Computed values

With r2SCAN+rVV10, we obtain for rhombohedral HgMnSe₂ (mercury manganese selenide) [#166] an interband imaginary permittivity ε″ at 3 eV of 11 and an interband imaginary permittivity ε″ at 5 eV of 5.9.

With r²SCAN, we obtain for orthorhombic TaMoIrPt intermetallic [#47] an interband imaginary permittivity ε″ at 0.5 eV of 39, an interband imaginary permittivity ε″ at 0.75 eV of 28, an interband imaginary permittivity ε″ at 1 eV of 26, an interband imaginary permittivity ε″ at 1.25 eV of 24, an interband imaginary permittivity ε″ at 1.5 eV of 29 and an interband imaginary permittivity ε″ at 2 eV of 32.

Calculations on cubic MgPdAgGa intermetallic [#216] with r²SCAN yield an interband imaginary permittivity ε″ at 3 eV of 12 and an interband imaginary permittivity ε″ at 5 eV of 4.5.

With r²SCAN, we obtain for Hf6Al7 [R-3m] an interband imaginary permittivity ε″ at 3 eV of 17 and an interband imaginary permittivity ε″ at 5 eV of 9.5.

Calculations on Si3C [P-4m2] with r²SCAN yield an interband imaginary permittivity ε″ at 3 eV of 2.4 and an interband imaginary permittivity ε″ at 5 eV of 23.

With r²SCAN, we obtain for tetragonal Sr₂Au₄In₃Al intermetallic [#115] an interband imaginary permittivity ε″ at 0.5 eV of 103, an interband imaginary permittivity ε″ at 0.75 eV of 43, an interband imaginary permittivity ε″ at 1 eV of 32, an interband imaginary permittivity ε″ at 1.25 eV of 24, an interband imaginary permittivity ε″ at 1.5 eV of 22 and an interband imaginary permittivity ε″ at 2 eV of 18.

With r²SCAN, we obtain for orthorhombic Sc₆AgGa₅ intermetallic [#65] an interband imaginary permittivity ε″ at 0.5 eV of 20, an interband imaginary permittivity ε″ at 0.75 eV of 18, an interband imaginary permittivity ε″ at 1 eV of 22, an interband imaginary permittivity ε″ at 1.25 eV of 37, an interband imaginary permittivity ε″ at 1.5 eV of 32 and an interband imaginary permittivity ε″ at 2 eV of 24.

With r²SCAN, we obtain for orthorhombic CaRhAl₄ intermetallic [#51] an interband imaginary permittivity ε″ at 3 eV of 19 and an interband imaginary permittivity ε″ at 5 eV of 7.2.

Calculations on orthorhombic LaCu₂Au intermetallic [#63] with r²SCAN yield an interband imaginary permittivity ε″ at 3 eV of 11 and an interband imaginary permittivity ε″ at 5 eV of 6.3.

Calculations on tetragonal Hg₄TeSeS₂ [#121] with r2SCAN+rVV10 yield an interband imaginary permittivity ε″ at 3 eV of 6.7 and an interband imaginary permittivity ε″ at 5 eV of 7.7.

Calculations on cubic HfIrCu₄ intermetallic [#216] with r²SCAN yield an interband imaginary permittivity ε″ at 0.5 eV of 54, an interband imaginary permittivity ε″ at 0.75 eV of 45, an interband imaginary permittivity ε″ at 1 eV of 38, an interband imaginary permittivity ε″ at 1.25 eV of 41, an interband imaginary permittivity ε″ at 1.5 eV of 23 and an interband imaginary permittivity ε″ at 2 eV of 18.

With r2SCAN+rVV10, we obtain for cubic Ba₄AuSe₃ (barium gold selenide) [#221] an interband imaginary permittivity ε″ at 0.5 eV of 1.0, an interband imaginary permittivity ε″ at 0.75 eV of 0.07, an interband imaginary permittivity ε″ at 1 eV of 0.01, an interband imaginary permittivity ε″ at 1.25 eV of 0.01, an interband imaginary permittivity ε″ at 1.5 eV of 0.06 and an interband imaginary permittivity ε″ at 2 eV of 0.24.

With r²SCAN, we obtain for tetragonal Ni₆AgAl intermetallic [#123] an interband imaginary permittivity ε″ at 0.5 eV of 85, an interband imaginary permittivity ε″ at 0.75 eV of 68, an interband imaginary permittivity ε″ at 1 eV of 46, an interband imaginary permittivity ε″ at 1.25 eV of 30, an interband imaginary permittivity ε″ at 1.5 eV of 24 and an interband imaginary permittivity ε″ at 2 eV of 18.

With r²SCAN, we obtain for rhombohedral Pd₃PtAg₃ intermetallic [#148] an interband imaginary permittivity ε″ at 0.5 eV of 93, an interband imaginary permittivity ε″ at 0.75 eV of 58, an interband imaginary permittivity ε″ at 1 eV of 40, an interband imaginary permittivity ε″ at 1.25 eV of 33, an interband imaginary permittivity ε″ at 1.5 eV of 27 and an interband imaginary permittivity ε″ at 2 eV of 19.

With r²SCAN, we obtain for monoclinic Sc₆As₃Se₂S [#12] an interband imaginary permittivity ε″ at 0.5 eV of 8.3, an interband imaginary permittivity ε″ at 0.75 eV of 3.3, an interband imaginary permittivity ε″ at 1 eV of 2.1, an interband imaginary permittivity ε″ at 1.25 eV of 1.5, an interband imaginary permittivity ε″ at 1.5 eV of 2.3 and an interband imaginary permittivity ε″ at 2 eV of 5.0.

Calculations on orthorhombic PdAsS [#29] with r²SCAN yield an interband imaginary permittivity ε″ at 3 eV of 16 and an interband imaginary permittivity ε″ at 5 eV of 6.0.